Simulation summary

r²SCAN on HSE06 geometries gives the H–vacancy complex (H_i–V_P) in zinc-blende indium phosphide [F-43m, cubic] (charge +1, spin 1/2, about Cs symmetry, nucleus: P with 4 In at 2.54 to 2.56 Å, 2.56 Å from the atom with the most spin, mean of 2 alike) (remark: this charge is never the stable one; the isotropic part lacks core polarization) an isotropic component of the phosphorus-31 hyperfine tensor of 133 MHz and a ³¹P anisotropic hyperfine coupling constant b (A∥ = a + 2b) of 23.0 MHz.

DD-PBE0 on HSE06 geometries gives the vacancy–Mg complex (V_P–Mg_Ga) in zinc-blende gallium phosphide (charge +1, spin 1/2, about C3v symmetry, nucleus: P with 4 Ga at 2.36 Å, 5.77 Å from the atom with the most spin, mean of 6 alike) (remark: this charge is never the stable one; the isotropic part lacks core polarization) an isotropic component of the phosphorus-31 hyperfine tensor of 13.7 MHz and a ³¹P anisotropic hyperfine coupling constant b (A∥ = a + 2b) of 1.34 MHz.